Simulation summary

According to GGA-PBEsol, the band of the Hf-O stretch of O bonded to C and Hf (mixed with the O-C stretch of CH3 bonded to O; one mode per cell) at the reacting site after the step O-H* + O-Hf(OMe)3* → (O)2Hf(OMe)2* + MeOH (earlier: Hf(OMe)4 monomer binds at O-H and loses OMe as MeOH) on amorphous SiO$_2$ with 4.1 OH/nm² (1.5 nm² cell) (remark: not checked against measurements; one small patch, and a learned potential made the glass; the product may have lower forms) has an infrared intensity (per cell, field normal to the surface) of 40 km/mol.